First-principles data

Compound; Symmetry; System; Method; Remark; Result
NbIr; P4/mmm; (101) surface, 9.1 Å film; MS-B86bl; doubtful: the cells may differ in a second way, such as a distortion that only some of them made, so their differences needn't come from the stated change; work function 4.46 eV
TiP2O6F2; P-3m1; sheet, 2 layers; HSE06+D3; -; "computed smallest direct gap 4.141 eV; hole mass (harmonic mean over directions) 1.230 m_e"